DFT results

Q: What does DFT-r2SCAN give for vacancy-mediated Bi diffusion in Ti5Si3 (P63/mcm) (substitutional on the Ti site, paired with V_Ti)?
A: The magnetic moment of Bi in the lowest-energy state is 0 μ_B, the defect relaxation volume in the ground state is 4.6 Å3, the shortest Bi-Si distance in the lowest-energy state is 2.75 Å and the shortest Bi-Ti distance in the lowest-energy state is 3.06 Å.